With GGA-PBEsol, we obtain for PbFCl-type CaHCl in P4/nmm an electron–phonon contribution to dE_g/dT near 300 K (lattice held fixed) of -0.973 meV/K, a clamped-ion dielectric permittivity within GGA-PBEsol of 4, an ε_0 (PBEsol) of 10.6 and an average polar phonon energy (PBEsol) of 49 meV.